Computed values

At the r2SCAN meta-GGA level, tetragonal BaSrTi2O6 in P4/mmm shows a calculated band gap of 2.14 eV. Experimentally, Ba0.5Sr0.5TiO3 (alloy, Pm-3m) has an optical gap of 3.2 eV (film, spin-coated at 8000 rpm on Si(100), annealed 850 C, reflectance Tauc plot).

At the optB88-vdW level, rhombohedral AgIn in R-3m shows a volume of 21.7 Å³/atom.

At the DFT (PBE) level, epsilon-Fe (remark: doubtful; without LO-TO splitting) shows a highest zone-center phonon frequency of 324 cm-1.

At the DFT (PBEsol) level, tetragonal Bi2O2Se in I4/mmm (-4.5% uniaxial strain along [001], other dimensions held) shows a calculated band gap of 0.30 eV.

According to DFT (PBE), LaCoAl2 in Cmmm (+1% biaxial strain in the (001) plane) has a longest distance from Al to its first shell of neighbours of 2.673 Å and a strain normal to the (001) plane of -1.464 %.

According to HSE06@PBE, monoclinic BiNbBr8 in C2/m (-0.75% biaxial strain in the (001) plane) has a calculated band gap of 1.47 eV.

According to DFT (PBE), tetragonal Ni15Al4Ge in P4/mmm has a formation energy of -0.40 eV/atom.

According to MACE-MPA-0 (machine-learned potential), B2 TiPd has a formation energy of -0.46 eV/atom.

According to r2SCAN meta-GGA, a nanosheet of GaSe (+1% biaxial strain in its plane) has an ionization energy of 6.00 eV.

According to PET-OMAD-S (machine-learned potential), hexagonal ordered W0.25Mo0.75N in P-6m2 has an elastic constant C44 of 222.7 GPa.

According to DFT (PBEsol), orthorhombic PtNi3Ge4 in Cmmm has a lattice constant a of 5.882 Å, a lattice constant b of 11.83 Å, a lattice constant c of 3.074 Å, a density of 10.28 g/cm³, a mean distance to the nearest neighbour of 2.570 Å and a shortest distance from Pt to its first shell of neighbours of 2.676 Å.

According to HSE06 hybrid DFT, SrCaZr2O6 in Fm-3m has a calculated smallest direct gap of 4.874 eV.

According to r2SCAN meta-GGA, monoclinic HfZrSn2S8 in C2/m (+1% uniaxial strain along [010]) has an energy relative to the unstrained cell of 0.495 meV/atom and a uniaxial stress, positive in tension of 0.720 GPa.

According to PET-OMat-S (machine-learned potential), trigonal LuInGa2O6 in P-3m1 (-3% biaxial strain in the (0001) plane, other dimensions held) (remark: without LO-TO splitting) has a highest zone-center phonon frequency of 701 cm-1.

At the DFT (PBE) level, cubic Ba3PbF8 in Pm-3m (remark: without LO-TO splitting) shows a highest zone-center phonon frequency of 311 cm-1.

At the HSEsol level, trigonal Pb2ZnSTe2 in P3m1 shows a calculated smallest direct gap of 1.688 eV.

According to r2SCAN meta-GGA, Hf3ZrC3As in Pmmm has a density of 10.64 g/cm³, a mean distance to the nearest neighbour of 2.353 Å, a lattice constant a of 3.376 Å, a lattice constant b of 4.914 Å, a lattice constant c of 6.941 Å and a mean distance from the As site to its 6 nearest neighbours of 2.548 Å.

According to DFT (PBE), Nb in Im-3m has a density of states within about 0.2 eV of the Fermi level of 1.550 states/eV per atom and a mean Fermi velocity of 5.506 10⁵ m/s.

According to mBJ, monoclinic MgCd3S2Se2 in Cm has a calculated smallest direct gap of 2.582 eV.

According to PET-OMat-S (machine-learned potential), In2ScAlN4 in Cm has a lowest optical phonon at the zone centre (negative if imaginary) of 93.78 cm⁻¹.

At the PET-OMat-S (machine-learned potential) level, tetragonal MnAu2 in I4/mmm (+2.4% biaxial strain in the (001) plane) shows a volume of 17.2 Å³/atom.

At the DFT (PBE) level, rhombohedral Nb2Ni3Ag in R-3m shows a density of states within about 0.2 eV of the Fermi level of 1.401 states/eV per atom, a spin polarisation near the Fermi level of -7.64 % and a largest spin moment on one atom of 0.393 μB.

According to PBE+D3(BJ), orthorhombic AuAlSe2 in Pmn2_1 (+1.2% uniaxial strain along [100]) has a lattice constant a of 3.974 Å, a lattice constant b of 10.76 Å, a lattice constant c of 4.354 Å, a density of 6.815 g/cm³, a mean distance to the nearest neighbour of 2.457 Å and a shortest distance from Se to its first shell of neighbours of 2.381 Å.

According to PET-OMat-S (machine-learned potential), MgSnO2 in R-3m has a volume of 13.0 Å³/atom.

At the HSE06@PBE level, CaBe2As2 in P-3m1 (-1% uniaxial strain along [0001]) shows a calculated smallest direct gap of 2.399 eV.

At the PET-OMAD-S (machine-learned potential) level, tetragonal Cd2InVAs4 in I-4 shows a bulk modulus of 60 GPa.

At the r2SCAN meta-GGA level, FeIn2O4 in Imma shows a largest spin moment on one atom of 3.730 μB.

According to DFT (PBE), hexagonal Ba3GaPO7 in P6_3mc has a hole mass (harmonic mean over directions) of 5.947 m_e.

At the DFT (PBE) level, CuNi in P4/nmm shows a net magnetic moment of 0.21 μB/atom.

According to HSE03, a sheet of WSe2 has an ionization energy of 5.41 eV.

According to DFT-LDA, In6P5As in C222 (-1.6% biaxial strain in the (001) plane) has an energy relative to the unstrained cell of 3.814 meV/atom and a mean in-plane stress, positive in tension of -1.533 GPa.

At the MACE-MPA-0 (machine-learned potential) level, Fe2Si in P63/mmc shows a volume of 11.1 Å³/atom.